Calculated properties

Crystal  Symmetry  Case  Theory  Remark  Result
Ni(CO)3 + H2O → NiH(OH)(CO)3 (gas phase, oxidative addition)  -  -  r2SCAN-D4//ωB97X-D3(BJ)  the same calculation in ωB97M-V missed its lab check on transition metals' reaction enthalpies  reaction enthalpy at 298 K 124.7 kJ/mol
C  Fd-3m  Sn on C's site at the perfect 60° dislocation, Burgers vector 1/2⟨110⟩, line along ⟨110⟩, glide plane (111), core structure: glide set, with a 5/7 ring and its core atoms paired along the line, one defect per 10.1 Å of line  DFT-r2SCAN  -  distance from Sn to its nearest atom (at the core, charge 0) 1.95 Å; Löwdin charge of Sn (at the core, charge 0) 1.26 e; distance of its best site from the core's centre (charge 0) 1.6 Å; excess Voronoi volume of its best site in the clean core (charge 0) 23.7 %
a-Si3N4 with an areal density of 4.3 per nm² for NH2 and 4.3 per nm² for NH  -  reaction PhSH → SPh* + H* (by S-H scission, opening one of the surface's Si-N bonds; PhSH = benzenethiol), 1.16 nm² cell, gas at 10 Pa  transition-state theory on r2SCAN+rVV10  this method missed its lab check on sticking probabilities; a lower path may exist; its edge-sharing tetrahedra may be unusually reactive; one patch of a glass that a learned potential made; the slab has a lower form; with estimated vibrations  log10 of the prefactor of the reaction from the adsorbed state in s⁻¹ (250 °C) 12.1; log10 of the rate constant of the reaction from the adsorbed state in s⁻¹ (250 °C) 4.3
gaseous sulfur tetrafluoride (SF4)  -  S atom (bonded to 4 F), isolated molecule  r2SCAN on r2SCAN+rVV10 geometries  -  Bader charge of S (ground state) 2.63 e; Bader charge of S (with the core hole, counting its charge) 2.30 e
non-crystalline InGaZnO4 carrying 6.9 OH per nm² of surface  -  surface Ga atom (bonded to 4 O, and to N of the adsorbate; 2.3 Å below the adsorbate-free surface's top heavy atom) beside intact adsorbed NH3, coverage 0.86 per nm²  HSE06 ΔSCF on r2SCAN+rVV10 geometries  its lab check passed, but had no case like this; one small patch, and a learned potential made the glass; the surface is metastable, as it has a lower form; its calibration, in a metal, may not carry over  core-level Ga 2p3/2 binding energy (from the vacuum level of the adsorbate-free surface, calibrated to one measured line) 1122.39 eV
a-Al2O3 with 7.2 F/nm²  -  reaction Ru(tmm)(CO)3 → Ru(tmm)(CO)2* + CO (Ru(tmm)(CO)3 = tricarbonyl(trimethylenemethane)ruthenium), 1.11 nm² cell, gas at 10 Pa  transition-state theory on rev-vdW-DF2//r2SCAN+rVV10  this method missed its lab check on sticking probabilities; one patch of a glass that a learned potential made; the slab has a lower form  Arrhenius activation energy of the reaction from the adsorbed state (250 °C) 1.64 eV; log10 of the rate constant of the reaction from the adsorbed state in s⁻¹ (250 °C) -2.8; log10 of the reverse rate constant in s⁻¹ (250 °C) 10.8; log10 of the reaction probability per collision (250 °C) -12.4
clean In2O3(111) (bixbyite, space group Ia-3)  -  C atom (in C3H9Si; bonded to 3 H and Si; C-Si 1.88 Å) of the adsorbed product of the step SiMe3(NMe2) → SiMe3* + NMe2*, coverage 0.56 per nm²  PBEsol ΔSCF on r2SCAN+rVV10 geometries  not checked against measurements; the product may have lower forms  core-level C 1s binding-energy shift (relative to C bonded to 3 H and Si in gaseous SiMe3(NMe2)) -0.23 eV
amorphous In-Ga-Zn oxide (In:Ga:Zn = 1:1:4)  -  O atom (bonded to 1 In and 2 Ga; 2.24 Å from the defect) at interstitial H (charge -1; as a hydroxyl; nearest metals Ga at 2.5 Å, Zn at 2.7 Å, In at 2.8 Å, Ga at 3.4 Å and Zn at 3.6 Å)  LAK on r2SCAN geometries  such values missed their lab check; a learned potential made the glass; metals trap two of the electrons, and in HSE06 such forms are almost never as stable as charge +1; includes a lasting rearrangement of the glass  quadrupole coupling C_Q of ¹⁷O 3.91 MHz
layered hexagonal (held flat) Al0.67Sc0.33N with La on 8.33% of the cation sites  -  clamped to the wurtzite phase's (0001) plane at -1% biaxial strain, one quasi-random Al28Sc16La4N48 cell  DFT-r2SCAN  the same calculation in HSE06 missed its lab check  computed band gap (counting any defect levels) 1.60 eV
SiMe3Cl adsorbed on Si(100)-(2×1), with one NH2 and one H on each dimer, and every NH2 on the same side of the row  -  coverage 0.85 per nm², intact  r2SCAN+rVV10  -  shortest hydrogen bond (N-H···Cl, from the surface's H to the acceptor) 2.53 Å; largest change in Si-Cl bond length on adsorption 0.022 Å
amorphous HfO2 with 6.7 OH per nm²  -  surface O atom (bonded to H and Hf, and to Zr of the adsorbate; donating an H bond to O; level with the adsorbate-free surface's top heavy atom) beside intact adsorbed ZrCp(NMe2)3, coverage 0.84 per nm²  r2SCAN+rVV10  one small patch, and a learned potential made the glass; a bond of the surface opens  bond length O-H 1.00 Å; bond length O-Hf 2.07 Å; bond length O-Zr (to the adsorbate) 2.14 Å; hydrogen-bond length from H to its acceptor (donated to O) 1.56 Å
the FeB-type TiSi(010) / 4 atomic planes of hcp Ru(0001) / FeB-type TiSi(010) junction  -  listed from the bottom up, matched at 3:15:3 surface cells, strained by up to 2.1%, each crystal's close-packed rows turned from the last one's by 8° then 8°  DFT-r2SCAN  an idealized interface; a lower structure may exist  interlayer spacing (between the lower TiSi and the Ru) 2.08 Å; shortest Si-Ru distance (between the lower TiSi and the Ru) 2.32 Å; shortest Ti-Ru distance (between the lower TiSi and the Ru) 2.33 Å
Mo(110) (clean surface)  -  iodoethane adsorbed, 1.12 nm² cell  r2SCAN+rVV10  -  molecular adsorption energy (negative if bound) -1.56 eV
gas-phase dissociation MoCl(NMe2)⁻ → Mo(NMe2)⁻ + Cl  -  -  ωB97M-V//ωB97X-D3(BJ)  not checked against measurements; a ground state's spin is unsure  dissociation energy at 0 K 5.00 eV
H-transfer step from adsorbed CHC to the Ru(10-11) surface, CHC* → C2* + H*  -  -  optB88-vdW//rev-vdW-DF2  the same calculation in rev-vdW-DF2 missed its lab check  activation barrier from the adsorbed reactant 1.51 eV
AlN (aluminum nitride)  -  point defect C_N, net spin 0 μB at charge +5 and 1 μB at charge +4, in a metastable form at charge +4  DFT-r2SCAN  it has rearranged away from the named sites; an unsure charge correction; one charge would lose its carrier to a band  mass-weighted displacement ΔQ between the charge states (+5/+4) 2.17 amu^½ Å; largest displacement of an atom between the charge states (+5/+4) 0.24 Å
MoF6 adsorbed on bare Ir(111)  -  coverage 0.98 per nm², intact  r2SCAN+rVV10  partly dissociated, with a bond stretched by over 18%  deformation energy of the surface 0.25 eV; deformation energy of the adsorbate 5.49 eV; interaction energy of the deformed adsorbate and surface -6.73 eV; nonlocal dispersion term of the adsorption energy -0.60 eV
non-crystalline SiO2 with 4.1 surface OH groups per square nanometer  -  reaction [C4H9O3P]H* + Mo(NtBu)2(NMe2)2 → [C4H9O3P]Mo(NtBu)2(NMe2)* + HNMe2 (Mo(NtBu)2(NMe2)2 = bis(tert-butylimido)bis(dimethylamido)molybdenum) at a full inhibitor layer of butylphosphonic acid (bound by BuPO3H2 + OH* → PC4H10O3* + H2O; 3.4 per nm²), 1.45 nm² cell  HSE06-D3(BJ)//r2SCAN+rVV10  not checked against measurements; from a constrained structure, not a true saddle; one patch of a glass that a learned potential made; the slab has a lower form  transition-state energy (relative to the separated reactants) -0.97 eV
ZrBeSi (zirconium beryllium silicide)  No. 194  r2SCAN structure  DFT-r2SCAN  -  ballistic conductance per area (across the (0001) plane) 0.185 ×10¹⁵ S/m²; ballistic conductance per area (across the (10-10) plane) 0.176 ×10¹⁵ S/m²; ballistic conductance per area (across the (11-20) plane) 0.173 ×10¹⁵ S/m²; ballistic conductance per area (across the (10-11) plane) 0.178 ×10¹⁵ S/m²
ZnO (zinc oxide)  No. 186  inversion boundary (IDB* model) with (10-10) boundary plane, under 2% compressive biaxial strain in the plane  LDA on r2SCAN geometries  not checked against measurements  fault energy 222 mJ/m²
the gas-phase reaction ZnHI → ZnH + I  -  -  a collision-limit estimate on CCSD(T)//PBE0-D3(BJ)  not checked against measurements  log10 of an upper bound on the high-pressure rate constant in s⁻¹ (200 °C) -21.4; log10 of an upper bound on the high-pressure rate constant in s⁻¹ (300 °C) -14.9; log10 of an upper bound on the high-pressure rate constant in s⁻¹ (400 °C) -10.4
amorphous InGaZnO_x (In/Ga/Zn molar ratio 4/1/1)  -  Ga atom (bonded to 5 O; 3.18 Å from the defect) at interstitial H (charge +1; as a hydroxyl; nearest metals Ga at 2.4 Å, In at 2.6 Å, In at 2.6 Å, In at 2.9 Å and Ga at 3.2 Å)  HSE06 on r2SCAN geometries  such values missed their lab check; a learned potential made the glass  quadrupole coupling C_Q of ⁷¹Ga -10.8 MHz
gaseous GaH3  -  -  ωB97M-V//r2SCAN+rVV10  only r2SCAN+rVV10 has a lab check's verdict  dimerisation energy (per dimer, negative if bound) -1.11 eV
H interstitial near the Al2O3/GaN(0001) interface  -  5.1 Å into the GaN from interface 2, the N face, (000-1), of GaN against Al2O3, bonded to 1 N at charge +1, bonded to 3 Ga at charge -1  TASK  one site in one model; one charge is only metastable; the same calculation in HSE06 missed its lab check  transition level above valence band of GaN (+1/0) 3.44 eV
dissociation of adsorbed SiCl2F into adsorbed SiClF and an adsorbed Cl atom on Si-terminated PtSi(011) (axes b < a < c)  -  -  harmonic transition-state theory on RPBE//rev-vdW-DF2  -  log10 of the forward rate constant in s⁻¹ (200 °C) 6.0; log10 of the forward rate constant in s⁻¹ (300 °C) 7.2; log10 of the forward rate constant in s⁻¹ (400 °C) 8.0; log10 of the backward rate constant in s⁻¹ (300 °C, per site at unit coverages) 5.5
the gas-phase reaction Hf(NHiPr)(NMe2)3 → Hf(NMe2)3 + NHiPr  -  -  CCSD(T)//PBE0-D3(BJ)  not checked against measurements  bond dissociation enthalpy at 298 K 425.0 kJ/mol
Pd2Si (palladium silicide)  No. 189  point defect Pd_Si, site of multiplicity 1 and symmetry -62m  DFT-r2SCAN  the crystal distorts easily, so it may depend on the cell  relaxation volume (108-site supercell) 13.3 Å³; Bader charge of the antisite Pd atom -0.15 e
(2×1) Ge(100) with Cl on every dimer atom, one each  -  etch step (*Ge)GeCl3 + Cl(g) → *Ge• + GeCl4(g) (Cl• breaking the last Ge-Ge back bond; once the site has reacted with 2 Cl2), 1.28 nm² cell  transition-state theory on rev-vdW-DF2//r2SCAN+rVV10  r2SCAN+rVV10 missed its lab check on barriers; includes the strain of a crowded layer; semilocal DFT tends to lower or remove radicals' barriers  log10 of the rate constant of crossing the barrier in s⁻¹ (from the adsorbed state, 25 °C) 8.7; log10 of the rate constant of crossing the barrier in s⁻¹ (from the adsorbed state, 250 °C) 10.2; log10 of the rate constant of crossing the barrier in s⁻¹ (from the adsorbed state, 600 °C) 11.0
gas-phase protolysis Ni(tmeda)Cl2 + N2H4 → Ni(NH2NH)(tmeda)Cl + HCl  -  tmeda: tetramethylethylenediamine  PBE0-D3(BJ)//ωB97X-D3(BJ)  the same calculation in ωB97M-V missed its lab check on transition metals' reaction enthalpies; a ground state's spin is unsure  reaction enthalpy at 298 K 141.5 kJ/mol
amorphous In-Zn-O with In:Zn = 1:1  -  In atom (bonded to 6 O; 2.98 Å from the defect) at interstitial H (charge +1; as a hydroxyl; nearest metals Zn at 2.4 Å, Zn at 2.6 Å, In at 2.6 Å, In at 2.8 Å and In at 3.0 Å)  DFT-r2SCAN  not checked against measurements; a learned potential made the glass; without the cell's charged background, about 0.2 eV higher per unit of positive charge; with the core hole its sign may differ  initial-state In 1s binding-energy shift (relative to its element's mean in the defect-free film) 0.22 eV; initial-state In 1s binding-energy shift (relative to the same atom without the defect) 0.20 eV
Ni(Me-amd)2 adsorbed on Al/Ni-terminated NiAl(110)  -  Me-amd: N,N'-dimethylacetamidinate  rev-vdW-DF2  -  shortest bond from adsorbate Ni to surface Ni 2.50 Å; shortest bond from adsorbate Ni to surface Al 2.62 Å; shortest bond from adsorbate N to surface Al 2.00 Å; Ni-N bond length within the adsorbate 1.95 Å; longest C-N bond length within the adsorbate 1.48 Å; C-C bond length within the adsorbate 1.51 Å
amorphous MoO3 with 4.1 OH per nm² (a model of molybdenum's native oxide)  -  reaction Hf(NO3)4 → Hf(NO3)3* + NO3*, 1.46 nm² cell, gas at 10 Pa  transition-state theory on HSE06-D3(BJ)//r2SCAN+rVV10  r2SCAN+rVV10 missed its lab check on sticking probabilities; a higher saddle may lie on the way; an unconfirmed saddle; an upper limit; one patch of a glass that a learned potential made; with estimated vibrations  log10 of the rate constant of the reaction from the adsorbed state in s⁻¹ (250 °C) 3.7